We ran r2SCAN shifted to the HSE06 gap on Ba2VN3 (barium vanadium nitride) (Cmcm) and found that its refractive index at long wavelengths is 2.54, its electronic permittivity is 6.47, its refractive index at 589 nm is 2.92, its birefringence at long wavelengths is 0.081, its birefringence at 589 nm is 0.286 and its onset of direct absorption at 1 per μm is 2.16 eV.